First-principles data

| Crystal | Space group | System | Functional | Result |
|---|---|---|---|---|
| EuFSbZn | P4/nmm | - | PBEsol | V/N 20.3 Å³ per atom |
| BiCoRh2 | I4/mmm | spins 120° spiral | HSE12s | near-Fermi-level density of states (DOS, window half-width ≈ 0.4 eV) 0.271 states/eV per atom; largest local magnetic moment (spin contribution) 2.554 μ_B |